La6FeRuBi2 (space group R3m); MS-B86bl (remark: doubtful: the cell and its end members may not have kept one structure); mixing enthalpy with respect to R3m La3FeBi and R3m La3RuBi: -1.631 meV per atom